CCSD(T)//PBE0-D3(BJ) predicts that the gas-phase reaction NiCp2 → NiCp + Cp (remark: not checked against measurements) has a reaction enthalpy for bond cleavage at 298 K of 372.3 kJ mol⁻¹.
ωB97M(2)//PBE0-D3(BJ) predicts that the gas-phase reaction Zn(vinyl)2 → Zn(vinyl) + vinyl (remark: not checked against measurements) has a reaction enthalpy for bond cleavage at 298 K of 349.9 kJ mol⁻¹.
r²SCAN-D4//PBE0-D3(BJ) gives the gas-phase reaction WCl5(NMe2) → WCl5 + NMe2 (remark: not checked against measurements; spin-orbit coupling is treated only roughly) a reaction enthalpy for bond cleavage at 298 K of 210.4 kJ mol⁻¹.
CCSD(T)//PBE0-D3(BJ) gives the gas-phase reaction PMe2(tBu) → PMe2 + tBu a reaction enthalpy for bond cleavage at 298 K of 280.6 kJ mol⁻¹.
r²SCAN-D4//PBE0-D3(BJ) gives the gas-phase reaction IrCp(C2H4)(CO) → IrCp(CO) + C2H4 (remark: not checked against measurements; a ground state's spin is unsure) a reaction enthalpy for bond cleavage at 298 K of 248.8 kJ mol⁻¹.
r²SCAN-D4//PBE0-D3(BJ) predicts that the gas-phase reaction AuMe(vtms) → AuMe + SiMe3(vinyl) (vtms: vinyltrimethylsilane) (remark: this method missed its lab check) has a reaction enthalpy for bond cleavage at 298 K of 133.5 kJ mol⁻¹.
ωB97M(2)//PBE0-D3(BJ) predicts that the gas-phase reaction SbH2(NHtBu) → SbH2 + NHtBu (remark: not checked against measurements) has a reaction enthalpy for bond cleavage at 298 K of 238.8 kJ mol⁻¹.
CCSD(T)//PBE0-D3(BJ) gives the gas-phase reaction GaH2(NH2) → GaH(NH2) + H (remark: not checked against measurements) a reaction enthalpy for bond cleavage at 298 K of 347.8 kJ mol⁻¹.
PBE0-D3(BJ) predicts that the gas-phase reaction W(NMe2)6 → W(NMe2)5 + NMe2 (remark: not checked against measurements) has a reaction enthalpy for bond cleavage at 298 K of 222.7 kJ mol⁻¹ and a ΔS of reaction at T = 298 K and p = 1 bar of 237 J/(mol K).
PBE0-D3(BJ) gives the gas-phase reaction BiH2(NEt2) → BiH2 + NEt2 (remark: not checked against measurements) a reaction enthalpy for bond cleavage at 298 K of 148.6 kJ mol⁻¹ and a ΔS of reaction at T = 298 K and p = 1 bar of 172 J/(mol K).
ωB97M(2)//PBE0-D3(BJ) predicts that the gas-phase reaction Sn(SMe)4 → Sn(SMe)3 + SMe (remark: not checked against measurements) has a reaction enthalpy for bond cleavage at 298 K of 280.3 kJ mol⁻¹.
r²SCAN-D4//PBE0-D3(BJ) gives the gas-phase reaction Hf(MeCp)2Me(OMe) → Hf(MeCp)2(OMe) + Me (remark: not checked against measurements) a reaction enthalpy for bond cleavage at 298 K of 252.0 kJ mol⁻¹.